At the WC level, a free-standing 2D crystal of PtSSe (remark: doubtful) shows a CBM depth below vacuum of 4.7 eV.
Experimentally, BaTiO3 (P4mm) has a band gap of 3.2 eV (undoped). According to LDA, BaTiO3 (Amm2) has a theoretical band gap of 2.2 eV.
At the rev-vdW-DF2 level, 3R graphite (carbon) ((0001) biaxial strain, ε$_∥$ = +1.5%, ε$_⊥$ = 0) shows a lowest optical phonon frequency at Γ (imaginary shown as negative) of 854.5 1/cm.
According to PBE, monoclinic Ta$_3$SbO$_{10}$ (Pm, No. 6) (+0.75% strain applied along the [010] axis) has an E(ε) − E(0) of 1.351 meV per atom and an axial stress under uniaxial loading (tensile positive) of 4.481 GPa.
At the PBEsol level, rhombohedral Ga$_4$I$_7$ (R-3m, No. 166) (constrained to the Ga$_4$Br$_7$ lattice) shows a direction-averaged hole mass m$_h$ (harmonic mean) of 0.623 m₀.
According to PBEsol, a sheet of SnS2 has a theoretical band gap of 1.5 eV.
In the lab, Hf (hcp, P63/mmc) shows a bulk modulus of 109 GPa. According to PBEsol, Hf (Fm-3m) has a bulk modulus K of 109 GPa.
At the PBEsol level, hexagonal TaW$_4$N$_5$ (P-6m2, No. 187) (constrained to the TaNb$_4$N$_5$ lattice) shows a mean nearest-neighbor separation of 2.207 angstrom and an average distance from the W site to its 6 nearest neighbors of 2.213 angstrom.
At the PBE level, KNaH2S2 (Pm) (-1.5% biaxial strain in the (001) plane) shows an average volume per atom of 21 Å^3/atom.
At the PET-MAD-S 1.6 (machine-learned potential) level, monoclinic Sc$_2$B$_3$N$_5$ (C2, No. 5) (remark: without LO-TO splitting) shows a maximum zone-center phonon frequency (no LO-TO splitting) of 1223 1/cm.
According to r2SCAN, tetragonal Co$_2$Pt$_3$Si$_{10}$ (I4/mmm, No. 139) has an electronic density of states near the Fermi level (within about 0.4 eV) of 0.169 states/eV per atom.
According to r2SCAN+rVV10, orthorhombic Ti$_2$WVO$_8$ (Cmmm, No. 65) (remark: not the ground state) has a net magnetization of 0.2 μB per atom.
At the PBEsol level, rhombohedral NiPt (R-3m, No. 166) shows an average volume per atom of 13 Å^3/atom.
According to GFN1-xTB (tight binding), orthorhombic W$_3$VS$_8$ (Pmm2, No. 25) has an electronic density of states near the Fermi level (within about 0.4 eV) of 0.384 states/eV per atom, a Hill shear modulus of 29.09 GPa, an E$_{Hill}$ of 74.28 GPa and a Hill-averaged Poisson ratio of 0.277.
According to PBE, orthorhombic ordered Sn$_{0.3}$Ge$_{0.3}$Si$_{0.4}$ (Imm2, No. 44) ((100) plane strained biaxially by +3.6%) has a unit cell dimension a of 4.086 angstrom, a unit-cell parameter b of 4.325 angstrom, a unit-cell parameter c of 30.65 angstrom, a theoretical density of 4.208 g/cm^3, a mean nearest-neighbor separation of 2.549 angstrom and a shortest Sn–neighbor distance in the first coordination shell of 2.626 angstrom.
According to PET-MAD-S 1.6 (machine-learned potential), monoclinic HfTaMoC$_3$ (C2/c, No. 15) (-1% strain applied along the [010] axis) has an average volume per atom of 11 Å^3/atom.
At the PBEsol level, trigonal ScInAlN$_3$ (P3m1, No. 156) ((0001) plane strained biaxially by -1%) shows a unit cell dimension a of 3.091 angstrom, a unit-cell parameter c of 7.646 angstrom, a theoretical density of 6.006 g/cm^3, a mean nearest-neighbor separation of 2.159 angstrom, a shortest N–neighbor distance in the first coordination shell of 2.094 angstrom and a longest N–X distance (X = first-shell neighbor) of 2.298 angstrom.
According to PBEsol, a sheet of BiSbTe3 (remark: doubtful) has a theoretical minimum direct energy gap of 1.174 eV.
At the r2SCAN level, GeC (F-43m) (on the lattice of SiC) shows a mean nearest-neighbor separation of 1.886 angstrom and an average distance from the Ge site to its 4 nearest neighbors of 1.886 angstrom.
According to HSE06@PBE, tetragonal ZnSnO$_2$ (P4/nmm, No. 129) has a theoretical minimum direct energy gap of 2.014 eV.
At the PBE level, monoclinic Pd$_2$PtCo$_3$O$_6$ (C2/m, No. 12) shows an average volume per atom of 11 Å^3/atom.
At the PBE level, WAs (P63mc) (remark: doubtful: it includes the strain energy of another functional's geometry) shows an E$_f$ of 0.5 eV per atom.
According to PET-OMat-S (machine-learned potential), trigonal ordered Cd$_{0.25}$Zn$_{0.75}$S (P3m1, No. 156) (-2.4% strain applied along the [1-100] axis) has an E(ε) − E(0) of 2.915 meV per atom and an axial stress under uniaxial loading (tensile positive) of -1.782 GPa.
According to PBE, trigonal PbSiCSn (P3m1, No. 156) (constrained to the GeSiCSn lattice) has an electronic density of states near the Fermi level (within about 0.2 eV) of 0.334 states/eV per atom.
According to LDA, cubic ordered Sn$_{0.125}$Ge$_{0.875}$ (P-43m, No. 215) has an E$_f$ of 0.0 eV per atom.
At the PBEsol level, tetragonal lead zirconate titanate 50/50 (Pb$_2$ZrTiO$_6$) (P4mm, No. 99) shows a theoretical density of 7.968 g/cm^3, a mean nearest-neighbor separation of 2.035 angstrom, a unit cell dimension a of 5.629 angstrom, a unit-cell parameter c of 4.272 angstrom and a minimum pair distance r$_{min}$ around Pb sites of 2.517 angstrom.
Measurements on unstrained AlSb (F-43m) find a hole mass of 0.39 m_e. According to GLLB-SC, wurtzite AlSb (P63mc) (-3% biaxial strain in the (0001) plane) has a direction-averaged hole mass m$_h$ (harmonic mean) of 0.267 m₀.
According to PBE, PbGe (F-43m) has an average volume per atom of 34 Å^3/atom.
According to AM05, triclinic TaVO$_5$ (P1, No. 1) (constrained to the TaNbO$_5$ lattice) (remark: doubtful) has a direction-averaged hole mass m$_h$ (harmonic mean) of 2.309 m₀.
Experiment gives NaBiO3 (R-3) a band gap of 2.53 eV. At the PBE0@PBE level, ilmenite sodium metabismuthate shows a theoretical band gap of 3.3 eV.
According to HSE06, trigonal ordered Ge$_{0.625}$Si$_{0.375}$ (P3m1, No. 156) (-1.2% strain applied along the [0001] axis) has a theoretical band gap of 0.9 eV.
According to PBEsol, orthorhombic ordered Ge$_{0.4}$Si$_{0.6}$ (Imm2, No. 44) has a theoretical minimum direct energy gap of 0.681 eV.